Calculated properties

LaMnSbO6 (11-20) surface [P312], 10.2 Å thick film by vdW-DF-cx => EA 4.9 eV